Simulation summary

- CH9Cl2N5 [P21/c]: r²SCAN+rVV10 electron mass (at 9° from the normal to the ab plane) 3.0 m_e, electron mass (at 9° from a) 4.0 m_e